| Crystal | Theory | Remark | Transition-state energy relative to the adsorbed reactant [eV] | Ea,app (from the gas-phase reactant) [eV] |
|---|---|---|---|---|
| reaction Ru(C2H5)Cp(CO)2* → Ru(C2H5)Cp(CO)* + CO* on Ru(10-15) | rev-vdW-DF2 | this method missed its lab check | 0.30 | -3.19 |